## bare Cu(111), ordered monolayer of the alkyne C20H38 (R-C≡CH → RCC* + ½ H2, R = octadecyl), 4.55 molecules per nm², 1 per cell
rev-vdW-DF2 results
remark: this kind of calculation missed its lab check
coating thickness t (highest atom of the surface before coating to highest atom of the monolayer, H ignored): 19.8 Å

## clean tungsten (110) surface, ordered monolayer of the carboxylic acid C19H38O2 (R-COOH → RCOO* + ½ H2, R = octadecyl), grafting density 4.04 molecules/nm², 2 per simulation cell
rev-vdW-DF2 results
remark: this kind of calculation missed its lab check
coating thickness t (highest atom of the surface before coating to highest atom of the monolayer, H ignored): 18.5 Å

## bare (-111)-oriented monoclinic HfO2 surface, ordered monolayer of the thiol C11H22S (R-SH → RS* + H*, R = undec-10-enyl, H* on a surface anion), grafting density 4.58 molecules/nm², 2 per simulation cell
rev-vdW-DF2 results
remark: this kind of calculation missed its lab check; protons moved, so the layer isn't quite the equation's product
coating thickness t (highest atom of the surface before coating to highest atom of the monolayer, H ignored): 11.8 Å

## bare (001)-oriented monoclinic WO3 surface, ordered monolayer of the alcohol C12H26O (R-OH → RO* + H*, R = dodecyl, H* on a surface anion), grafting density 1.84 molecules/nm², 1 per simulation cell
rev-vdW-DF2 results
remark: this kind of calculation missed its lab check; protons moved, so the layer isn't quite the equation's product
coating thickness t (highest atom of the surface before coating to highest atom of the monolayer, H ignored): 5.5 Å

## bare α-Al2O3(0001), ordered monolayer of the phosphonic acid C2H7O3P (R-PO(OH)2 → RPO3H* + H*, R = ethyl, H* on a surface anion), 5.11 molecules per nm², 1 per cell
rev-vdW-DF2 results
remark: this kind of calculation missed its lab check; protons moved, so the layer isn't quite the equation's product; includes a rearrangement of the surface
coating thickness t (highest atom of the surface before coating to highest atom of the monolayer, H ignored): 5.0 Å

## clean ruthenium (0001) surface, ordered monolayer of the thiol C11H24S (R-SH → RS* + ½ H2, R = undecyl), grafting density 3.97 molecules/nm², 1 per simulation cell
rev-vdW-DF2 results
remark: this kind of calculation missed its lab check
coating thickness t (highest atom of the surface before coating to highest atom of the monolayer, H ignored): 12.1 Å

## clean Cu2O(111), ordered monolayer of the phosphonic acid C18H39O3P (R-PO(OH)2 → RPO3H* + H*, R = octadecyl, H* on a surface anion), grafting density 3.23 molecules/nm², 1 per simulation cell
rev-vdW-DF2 results
remark: this kind of calculation missed its lab check; a non-stoichiometric surface may be more stable; includes a rearrangement of the surface
coating thickness t (highest atom of the surface before coating to highest atom of the monolayer, H ignored): 16.7 Å

## clean molybdenum (110) surface, ordered monolayer of the phosphonic acid C4H11O3P (R-PO(OH)2 → RPO3H* + ½ H2, R = butyl), grafting density 4.77 molecules/nm², 1 per simulation cell
rev-vdW-DF2 results
remark: this kind of calculation missed its lab check
coating thickness t (highest atom of the surface before coating to highest atom of the monolayer, H ignored): 7.3 Å